At the r²SCAN+rVV10 level, a Xe atom (bonded to Ir of the surface) of reacted XeF2 (split into Xe (on Ir) and 2 × F (on Ir)) on p(2×2)-O/Ir(111) (0.25 ML, fcc hollow) (θ = 0.98 nm⁻²) (remark: other products may be lower) shows a bond length Xe-Ir (to the surface) of 3.05 Å and a height above the adsorbate-free surface's top heavy atom of 1.8 Å.